Calculated properties

r²SCAN+U predicts that Ba₂LaFe₂O₆F (space group P4/nmm) has a Wulff-averaged surface energy of 0.59 J/m2, a dominant facet family's share of the equilibrium crystal shape (ECS) area of 58 %, a flatness of the equilibrium crystal shape of 3.02, an elongation of the Wulff shape of 1 and a formation energy E_f of 5 nm NPs of -2.773 eV atom⁻¹.
DFT (r2SCAN) gives AlW2O6 (space group P-1) a Wulff-averaged surface energy of 1.37 J/m2, a dominant facet family's share of the equilibrium crystal shape (ECS) area of 35 %, a flatness of the equilibrium crystal shape of 1.41, an elongation of the Wulff shape of 1.22, a particle sphericity from the Wulff construction of 0.88 and a formation energy E_f of 5 nm NPs of -2.336 eV atom⁻¹.
r²SCAN+rVV10 predicts that ordered Hg₀.₂₅Zn₀.₇₅S (space group P-43m) has a Wulff-averaged surface energy of 0.60 J/m2, a dominant facet family's share of the equilibrium crystal shape (ECS) area of 86 %, a flatness of the equilibrium crystal shape of 1, an elongation of the Wulff shape of 1, a particle sphericity from the Wulff construction of 0.93 and a formation energy E_f of 5 nm NPs of -0.664 eV atom⁻¹.
DFT (r2SCAN) predicts that rock-salt LaO (space group Fm-3m) has a Wulff-averaged surface energy of 0.92 J/m2, a dominant facet family's share of the equilibrium crystal shape (ECS) area of 63 %, a flatness of the equilibrium crystal shape of 1, an elongation of the Wulff shape of 1, a particle sphericity from the Wulff construction of 0.90 and a formation energy E_f of 5 nm NPs of -2.926 eV atom⁻¹.
DFT (PBEsol) gives CsHf₆Zr₃N₁₂ (space group P31m) a Wulff-averaged surface energy of 0.54 J/m2, a dominant facet family's share of the equilibrium crystal shape (ECS) area of 74 %, a flatness of the equilibrium crystal shape of 6.28, an elongation of the Wulff shape of 1 and a formation energy E_f of 5 nm NPs of -1.486 eV atom⁻¹.
DFT (PBEsol) predicts that LaHf₂N₃ (space group Immm) has a Wulff-averaged surface energy of 1.63 J/m2, a dominant facet family's share of the equilibrium crystal shape (ECS) area of 24 %, a flatness of the equilibrium crystal shape of 1.17, an elongation of the Wulff shape of 1.03, a particle sphericity from the Wulff construction of 0.91 and a formation energy E_f of 5 nm NPs of -1.538 eV atom⁻¹.
DFT (PBEsol) gives LiPt (space group P-6m2) (face: (0 0 1)) a Wulff-averaged surface energy of 1.49 J/m2, a flatness of the equilibrium crystal shape of 1.15, an elongation of the Wulff shape of 1, a particle sphericity from the Wulff construction of 0.96, a formation energy E_f of 5 nm NPs of -0.416 eV atom⁻¹ and an area fraction of {001} facets in the Wulff shape of 16 %.
r²SCAN+rVV10 gives CsNi₉In₂Sn₅ (space group P-6m2) a Wulff-averaged surface energy of 0.69 J/m2, a dominant facet family's share of the equilibrium crystal shape (ECS) area of 55 %, a flatness of the equilibrium crystal shape of 2.65, an elongation of the Wulff shape of 1, a particle sphericity from the Wulff construction of 0.79 and a formation energy E_f of 5 nm NPs of -0.044 eV atom⁻¹.
r²SCAN+rVV10 gives TlHf2GeTe2 (space group P63/mmc) (face: (0 0 1)) a Wulff-averaged surface energy of 0.65 J/m2, a dominant facet family's share of the equilibrium crystal shape (ECS) area of 47 %, a flatness of the equilibrium crystal shape of 1.99, an elongation of the Wulff shape of 1, a formation energy E_f of 5 nm NPs of -0.599 eV atom⁻¹ and an area fraction of {0001} facets in the Wulff shape of 47 %.
DFT (r2SCAN) predicts that Na₂CaTaAs₃ (space group Pnma) has a Wulff-averaged surface energy of 0.44 J/m2, a dominant facet family's share of the equilibrium crystal shape (ECS) area of 44 %, a flatness of the equilibrium crystal shape of 1.46, an elongation of the Wulff shape of 1.74, a particle sphericity from the Wulff construction of 0.83 and a formation energy E_f of 5 nm NPs of -0.642 eV atom⁻¹.
r²SCAN+rVV10 predicts that Cs₄PtSn₉ (space group I4mm) has a Wulff-averaged surface energy of 0.18 J/m2 and a flatness of the equilibrium crystal shape of 1.
r²SCAN+rVV10 gives BiScSe₃ (space group Pnma) a Wulff-averaged surface energy of 0.39 J/m2, a dominant facet family's share of the equilibrium crystal shape (ECS) area of 48 %, a flatness of the equilibrium crystal shape of 1.92, an elongation of the Wulff shape of 1.1, a particle sphericity from the Wulff construction of 0.81 and a formation energy E_f of 5 nm NPs of -1.093 eV atom⁻¹.
DFT (r2SCAN) gives ZrCo3 (space group Cmcm) a Wulff-averaged surface energy of 2.11 J/m2, a dominant facet family's share of the equilibrium crystal shape (ECS) area of 29 %, a flatness of the equilibrium crystal shape of 1.08, an elongation of the Wulff shape of 1.04, a particle sphericity from the Wulff construction of 0.96 and a formation energy E_f of 5 nm NPs of 0.128 eV atom⁻¹.
r²SCAN+rVV10 predicts that KYGeS₃ (space group Pnma) has a Wulff-averaged surface energy of 0.41 J/m2, a dominant facet family's share of the equilibrium crystal shape (ECS) area of 37 %, a flatness of the equilibrium crystal shape of 1.38, an elongation of the Wulff shape of 1.29, a particle sphericity from the Wulff construction of 0.87 and a formation energy E_f of 5 nm NPs of -1.446 eV atom⁻¹.
DFT (r2SCAN) predicts that AgGe20O36 (space group P-1) has a Wulff-averaged surface energy of 0.58 J/m2, a dominant facet family's share of the equilibrium crystal shape (ECS) area of 60 %, a flatness of the equilibrium crystal shape of 2.8, an elongation of the Wulff shape of 1.19, a particle sphericity from the Wulff construction of 0.70 and a formation energy E_f of 5 nm NPs of -1.615 eV atom⁻¹.
DFT (r2SCAN) gives Zr4C3H2 (space group R-3m) a Wulff-averaged surface energy of 1.55 J/m2, a dominant facet family's share of the equilibrium crystal shape (ECS) area of 71 %, a flatness of the equilibrium crystal shape of 1.57, an elongation of the Wulff shape of 1, a particle sphericity from the Wulff construction of 0.82 and a formation energy E_f of 5 nm NPs of -0.795 eV atom⁻¹.